Simulation summary

Compound & Space group & Case & Theory & Remark & E$_{surf}$ [J m⁻²] \\
\hline
Au$_{2}$Ag & No. 139 & (001) facet, 6.1 Å film & optB86b-vdW & doubtful: it includes the strain energy of another functional's geometry & 1.15 \\